DFT results

LiNbO3-type magnesium metastannate | LDA | heat of formation -2.44 eV/atom
Zn3ZrTi2N6 (space group P31m) | PBEsol | heat of formation -0.95 eV/atom
ScZrSnN (space group P-3m1) | r2SCAN+SOC | heat of formation -1.33 eV/atom
tetragonal Cu2Sr (space group I41/amd) | r2SCAN+SOC | heat of formation -0.03 eV/atom